r2SCAN+D3(BJ) run on P2S7 [P-1], neutral sulfur vacancy defect (v_S) (site 1 of 7), 36-atom supercell, P-rich conditions finished: defect formation energy = 1.33 eV
PET-OMat-S (machine-learned potential) run on Sr4Mg5La [P4/mmm] finished: volume = 35.3 Å³ per atom
DFT-HSE06 run on CrAlF6 [P-31c], neutral chromium vacancy defect (v_Cr), 48-site supercell finished: calculated widest gap near the Fermi level = 1.632 eV, calculated gap between filled and empty levels = 0.055 eV, net spin moment of the cell = 12 μB, largest spin moment on one atom = 2.562 μB
DFT-HSE06 run on BaIrAs2(001) surface [Cmcm], 6.8 Å thin film finished: calculated band gap = 0.00 eV
PET-OMat-S (machine-learned potential) run on Mg4NiAu2 [R-3m] finished: volume = 18.4 Å³ per atom
DFT (LDA) run on SnPtS2Se2 [C2/m], sheet, 1 layer finished: calculated smallest direct gap = 1.394 eV
PET-OMat-S (machine-learned potential) run on Pb2Sn2SeTe2S [Pm] finished: transverse speed of sound in a polycrystal = 1.407 km/s, elastic Debye temperature = 148.1 K
DFT-PBEsol run on In4GaP4Sb(010) surface [Imm2], 8.4 Å thin film finished: electron affinity = 4.08 eV
DFT-HSE06 run on HfTa2MoC4(010) surface [C2/m], 4.7 Å thin film finished: density of states within about 0.2 eV of the Fermi level = 0.396 states/eV per atom
r2SCAN+D3(BJ) run on 1T-titanium disulfide, barium incorporated on the titanium sublattice (Ba_Ti), dopant: Ba, 11.1% (remark: doubtful: a label or description may not fit the structure that was computed) finished: mean distance from the doped site to its 6 nearest neighbours = 3.078 Å
DFT-r2SCAN run on Mg2TaPd9 [P4/mmm], neutral interstitial nitrogen atom (N_i), 24-site supercell finished: largest shift of a host atom = 0.148 Å
DFT-HSE06 run on NaLuPo2(11-20) surface [R-3m], 8.8 Å thin film finished: ionization potential = 5.05 eV